hexagonal Al$_3$ZnMg$_3$Ge$_2$ (P-62m, No. 189) was studied in r2SCAN, where its R(450 nm) equals 70 %, its R(550 nm) equals 62 %, its R(633 nm) equals 60 % and its R(650 nm) equals 60 %. Within r2SCAN+rVV10, monoclinic LiNH$_3$At (P2$_1$, No. 4) is found to have a calculated E$_g$ of 3.75 eV. tetragonal CoNdGe (P4/nmm, No. 129) was studied in r2SCAN, where its shear modulus equals 44.8 GPa, its Young's modulus of elasticity equals 112 GPa, its Poisson's ratio ν equals 0.25, its crystallographic density D$_x$ equals 7.58 g/cc, its K equals 76.2 GPa and its universal elastic anisotropy (A$_U$) equals 0.62. Within r2SCAN+rVV10, orthorhombic HgMgSe$_2$ (Pmn2$_1$, No. 31) is found to have a 44 component of the elastic stiffness tensor in Voigt notation of 21.6 GPa, a 55 component of the elastic stiffness tensor in Voigt notation of 22.4 GPa and a 66 component of the elastic stiffness tensor in Voigt notation of 7.9 GPa.